{"compound": "As2 Cr1 K1 S7", "space_group": "C2, No. 5", "method": "PBEsol", "shortest distance from S to its first shell of neighbours [Å]": 2.163, "longest distance from S to its first shell of neighbours [Å]": 2.386}
{"compound": "Bi1 S6 Sb3", "system": "two-dimensional structure, +1.6% biaxial strain in its plane", "method": "LDA", "remark": "doubtful", "shortest distance from S to its first shell of neighbours [Å]": 2.515}
{"compound": "NbW3S2Se6", "space_group": "Cm", "method": "PBE+D3(BJ)", "shortest distance from S to its first shell of neighbours [Å]": 2.412, "longest distance from S to its first shell of neighbours [Å]": 2.453}
{"compound": "Pt1 S4 Sn1", "space_group": "C2/m, No. 12", "method": "PBE+D3(BJ)", "shortest distance from S to its first shell of neighbours [Å]": 2.393, "longest distance from S to its first shell of neighbours [Å]": 2.573}
{"compound": "Hf4 S1 Se6 Te1", "space_group": "Pm, No. 6", "method": "PBE+D3(BJ)", "shortest distance from S to its first shell of neighbours [Å]": 2.538, "longest distance from S to its first shell of neighbours [Å]": 2.543}
{"compound": "S3 Se1 W2", "space_group": "Cm, No. 8", "method": "PBE+D3(BJ)", "shortest distance from S to its first shell of neighbours [Å]": 2.403, "longest distance from S to its first shell of neighbours [Å]": 2.414}